DFT results

We ran HSE12s on Si substituting for Ge (next to 3 Cu and 6 Sc) in ScCuGe [P31m] (1 in 9) and found that its density of states within about 0.4 eV of the Fermi level is 0.124 states/eV per atom.
When neutral interstitial N in cubic Pd7Fe [Fm-3m] (32-atom cell) is calculated with DFT-PBEsol, the density of states within about 0.4 eV of the Fermi level is 1.205 states/eV per atom, the spin polarisation near the Fermi level is -27.58 %, the net spin moment of the cell is 19.83 μB and the largest spin moment on one atom is 3.386 μB.
We ran r²SCAN+D3(BJ)-ATM on Sn at the Ta position in tetragonal Al2ZnTa [P4/mmm] (1 in 8) and found that its density of states within about 0.4 eV of the Fermi level is 0.361 states/eV per atom.
When cubic SnNi4U [F-43m] is calculated with DFT-PBEsol (remark: doubtful), the density of states within about 0.4 eV of the Fermi level is 1.471 states/eV per atom.
When BaCu8P4 [P-1] is calculated with DFT-HSE06, the density of states within about 0.4 eV of the Fermi level is 0.231 states/eV per atom.
We ran DFT-HSE06 on tetragonal SnInMg6 [P4/mmm] (remark: doubtful) and found that its density of states within about 0.4 eV of the Fermi level is 0.387 states/eV per atom.
When the neutral Cu vacancy (next to 3 Ag, 5 Co and 4 Cu) in monoclinic Cu3Ag2Co3 [Cm] (24-atom cell) is calculated with DFT-PBEsol, the density of states within about 0.4 eV of the Fermi level is 1.103 states/eV per atom, the spin polarisation near the Fermi level is -68.96 %, the net spin moment of the cell is 15.03 μB and the largest spin moment on one atom is 1.715 μB.
We ran BEEF-vdW on Al at the Si position in rhombohedral SiTe (silicon monotelluride) [R-3m] (1 in 14) and found that its density of states within about 0.4 eV of the Fermi level is 0.112 states/eV per atom.
We ran DFT-HSE06 on CaYAgCu [F-43m] and found that its density of states within about 0.4 eV of the Fermi level is 0.625 states/eV per atom.
When Te substituting for Se (site 3 of 4) in NbSn4S6Se4 [P3m1] (1 in 12) is calculated with DFT-r2SCAN (remark: doubtful: the cells may differ in a second way, such as a distortion that only some of them made, so their differences needn't come from the stated change), the density of states within about 0.4 eV of the Fermi level is 0.176 states/eV per atom.
When InB4N4P [R3m] is calculated with DFT (LDA), the density of states within about 0.4 eV of the Fermi level is 0.145 states/eV per atom.
We ran DFT-PBEsol on a neutral W vacancy (next to 6 Ta and 2 W) in Ta3W5 [Im-3m] (32-atom cell) and found that its density of states within about 0.4 eV of the Fermi level is 0.628 states/eV per atom.
When orthorhombic HfNiAs2 [Pnma] is calculated with TASK, the density of states within about 0.4 eV of the Fermi level is 0.427 states/eV per atom.
When monoclinic VMo3Se7Te [Cm] is calculated with rVV10, the density of states within about 0.4 eV of the Fermi level is 0.473 states/eV per atom.
When monoclinic Ru2O5 [C2/c] is calculated with HSE12, the density of states within about 0.4 eV of the Fermi level is 0.318 states/eV per atom.
We ran DFT-r2SCAN on Zn substituting for In in Fe7InN2 [Fm-3m] (1 in 4) and found that its density of states within about 0.4 eV of the Fermi level is 0.654 states/eV per atom, its spin polarisation near the Fermi level is -74.74 % and its largest spin moment on one atom is 3.171 μB.
When monoclinic Ni3Ti2Si4 [P2_1/c] is calculated with r²SCAN-L, the density of states within about 0.4 eV of the Fermi level is 0.469 states/eV per atom.
We ran MS1 on vanadium at the Nb position in trigonal NbS (niobium(II) sulfide) [P3m1] (1 in 18) and found that its density of states within about 0.4 eV of the Fermi level is 0.603 states/eV per atom.
When trigonal VNb3N4 [P3m1] is calculated with r²SCAN-L, the density of states within about 0.4 eV of the Fermi level is 0.490 states/eV per atom.
When neutral interstitial C in orthorhombic NiPt4RuGe4 [Amm2] (30-atom cell) is calculated with r²SCAN+rVV10, the density of states within about 0.4 eV of the Fermi level is 0.434 states/eV per atom.
We ran TM on Ba substituting for Sr in Sr2CaPd4In3 [C222] (1 in 6) and found that its density of states within about 0.4 eV of the Fermi level is 0.565 states/eV per atom.
When the neutral W vacancy (next to 8 W) in cubic W3V [Fm-3m] (32-atom cell) is calculated with OFR2, the density of states within about 0.4 eV of the Fermi level is 0.591 states/eV per atom.
When orthorhombic Ga2Au2YBa7 [Imma] (far pair) is calculated with SOGGA, the density of states within about 0.4 eV of the Fermi level is 0.977 states/eV per atom.
When monoclinic Au4Pd4PtBa3 [P2] is calculated with DFT-HSE06, the density of states within about 0.4 eV of the Fermi level is 0.242 states/eV per atom.
We ran DFT-r2SCAN on tetragonal ordered Mg1.5Cd0.5TaPd9 [I4mm] and found that its density of states within about 0.4 eV of the Fermi level is 0.648 states/eV per atom and its energy of mixing from Mg2TaPd9 and Cd2TaPd9 in the P4/mmm structure is 0.910 meV/atom.
When Nb2Ir2In [P4/mbm] is calculated with TM, the density of states within about 0.4 eV of the Fermi level is 0.523 states/eV per atom.
We ran DFT-PBEsol on AlB2-type yttrium disilicide and found that its density of states within about 0.4 eV of the Fermi level is 0.536 states/eV per atom.
When Sb at the Bi position (site 2 of 2) in rhombohedral Bi2FeMgO6 [R3] (1 in 8) is calculated with DFT-PBEsol, the density of states within about 0.4 eV of the Fermi level is 0.300 states/eV per atom, the spin polarisation near the Fermi level is -80.84 %, the net spin moment of the cell is 16 μB and the largest spin moment on one atom is 3.763 μB.
We ran DFT-PBEsol on a neutral Cu-on-Si antisite in Sc3Cu4Si2 [P-62m] (27-atom cell) and found that its density of states within about 0.4 eV of the Fermi level is 0.605 states/eV per atom.
We ran DFT-PBEsol on monoclinic Pd8VTi2 [C2/m] and found that its density of states within about 0.4 eV of the Fermi level is 0.730 states/eV per atom.
We ran TM on Pt at the Ag position in tetragonal AgPd3Ti2 [P4mm] (1 in 4) and found that its density of states within about 0.4 eV of the Fermi level is 0.549 states/eV per atom.
We ran DFT-PBEsol on Y at the Zr position in tetragonal ordered Hf0.5Zr0.5CuSn2 [P4mm] (1 in 4) and found that its density of states within about 0.4 eV of the Fermi level is 0.422 states/eV per atom.